Computed values

Formula	System	Theory	Remark	Initial-state In 1s core-level binding energy shift relative to the In average in the defect-free film [eV]	Initial-state In 1s core-level binding energy shift relative to the same atom in the defect-free structure [eV]
InGaZnO4 in a low-density amorphous state at 4.75 g/cm³	In atom (bonded to 4 O; to 5 O without the defect; 2.86 Å from the defect) at an O vacancy (charge +2; the missing O was bonded to 2 In and 1 Zn; nearest metals Zn at 2.4 Å, Zn at 2.8 Å, In at 2.9 Å, Ga at 3.9 Å and Zn at 4.0 Å)	DFT-r2SCAN	not checked against measurements; a learned potential made the glass; includes a lasting rearrangement of the glass; without the cell's charged background, about 0.2 eV higher per unit of positive charge; with the core hole its sign may differ	0.16	0.06
amorphous ternary oxide containing indium and zinc in a mole ratio of 1 to 1	In atom (bonded to 5 O; 1.81 Å from the defect) at an O vacancy (charge +2; the missing O was bonded to 4 In; nearest metals In at 1.8 Å, In at 2.3 Å, In at 2.7 Å, In at 2.7 Å and In at 3.4 Å)	DFT-r2SCAN	not checked against measurements; a learned potential made the glass; the structure isn't a minimum in HSE06; includes a lasting rearrangement of the glass; without the cell's charged background, about 0.2 eV higher per unit of positive charge; with the core hole its sign may differ	0.34	-0.23
amorphous multicomponent oxide with In, Ga and Zn cations in a mole ratio of 4:2:3	In atom (bonded to 5 O; 3.01 Å from the defect) at interstitial H (charge +1; as a hydroxyl; nearest metals Zn at 2.5 Å, Zn at 2.5 Å, In at 2.5 Å, Ga at 2.8 Å and Ga at 2.8 Å)	DFT-r2SCAN	not checked against measurements; a learned potential made the glass; without the cell's charged background, about 0.2 eV higher per unit of positive charge; with the core hole its sign may differ	0.73	0.16
amorphous In-Ga-Zn oxide (In:Ga:Zn = 5:1:3)	In atom (bonded to 6 O; 3.48 Å from the defect) at interstitial H (charge -1; as a hydroxyl; nearest metals Zn at 2.6 Å, In at 2.6 Å, Zn at 3.0 Å, In at 3.0 Å and In at 3.2 Å)	DFT-r2SCAN	not checked against measurements; a learned potential made the glass; it may ionize in a larger cell; metals trap two of the electrons, and in HSE06 such forms are almost never as stable as charge +1; includes a lasting rearrangement of the glass; without the cell's charged background, about 0.2 eV higher per unit of positive charge; with the core hole its sign may differ	-0.43	-0.22
amorphous multicomponent oxide with In, Ga and Zn cations in a mole ratio of 4:1:1	In atom (bonded to 5 O; 3.71 Å from the defect) at an O vacancy (charge +2; the missing O was bonded to 3 In and 1 Zn; nearest metals In at 2.3 Å, In at 2.4 Å, In at 2.4 Å, Zn at 2.7 Å and Ga at 3.6 Å)	DFT-r2SCAN	not checked against measurements; a learned potential made the glass; includes a lasting rearrangement of the glass; without the cell's charged background, about 0.2 eV higher per unit of positive charge; with the core hole its sign may differ	0.05	-0.05
amorphous In-Ga oxide (In:Ga = 1:1)	In atom (bonded to 6 O; 2.69 Å from the defect) at interstitial H (charge -1; as a hydroxyl; nearest metals In at 2.7 Å, In at 2.7 Å, Ga at 2.9 Å, In at 3.0 Å and In at 3.0 Å)	DFT-r2SCAN	not checked against measurements; a learned potential made the glass; metals trap two of the electrons, and in HSE06 such forms are almost never as stable as charge +1; without the cell's charged background, about 0.2 eV higher per unit of positive charge; with the core hole its sign may differ	-0.24	-0.01
amorphous ternary oxide containing indium and zinc in a mole ratio of 5 to 1	In atom (bonded to 6 O; 3.24 Å from the defect) at interstitial H (charge -1; as H on metal; nearest metals In at 1.9 Å, In at 1.9 Å, In at 2.1 Å, In at 3.0 Å and In at 3.2 Å)	DFT-r2SCAN	not checked against measurements; a learned potential made the glass; usually not the lowest form at this charge; without the cell's charged background, about 0.2 eV higher per unit of positive charge; with the core hole its sign may differ	0.05	0.05
amorphous ternary oxide containing indium and gallium in a mole ratio of 3 to 1	In atom (bonded to 6 O; 3.54 Å from the defect) at interstitial H (charge -1; as H on metal; nearest metals In at 1.8 Å, In at 2.2 Å, In at 2.5 Å, In at 3.0 Å and In at 3.1 Å)	DFT-r2SCAN	not checked against measurements; a learned potential made the glass; usually not the lowest form at this charge; without the cell's charged background, about 0.2 eV higher per unit of positive charge; with the core hole its sign may differ	-0.53	-0.04
amorphous ternary oxide containing indium and gallium in a mole ratio of 1 to 5	In atom (bonded to 6 O; 3.87 Å from the defect) at interstitial H (charge -1; as H on metal; nearest metals Ga at 1.6 Å, In at 2.5 Å, Ga at 3.0 Å, Ga at 3.2 Å and Ga at 3.5 Å)	DFT-r2SCAN	not checked against measurements; a learned potential made the glass; usually not the lowest form at this charge; without the cell's charged background, about 0.2 eV higher per unit of positive charge; with the core hole its sign may differ	0.08	-0.03
amorphous multicomponent oxide with In, Ga and Zn cations in a mole ratio of 2:1:1	In atom (neighbours O at 1.97, 2.04, 2.07 and 2.23 Å; nearest metal In at 3.16 Å; 2.47 Å from the defect) at an O vacancy (charge +2; the missing O was bonded to 2 In and 1 Zn; nearest metals In at 2.5 Å, In at 2.5 Å, Zn at 2.6 Å, Ga at 2.7 Å and Ga at 3.4 Å)	DFT-r2SCAN	not checked against measurements; a learned potential made the glass; without the cell's charged background, about 0.2 eV higher per unit of positive charge; with the core hole its sign may differ	0.51	0.73
In2O3 (amorphous)	In atom (bonded to 6 O; 3.33 Å from the defect) at interstitial H (charge +1; as a hydroxyl; nearest metals In at 2.4 Å, In at 2.4 Å, In at 2.8 Å, In at 2.9 Å and In at 3.3 Å)	DFT-r2SCAN	not checked against measurements; a learned potential made the glass; without the cell's charged background, about 0.2 eV higher per unit of positive charge; with the core hole its sign may differ	0.09	0.09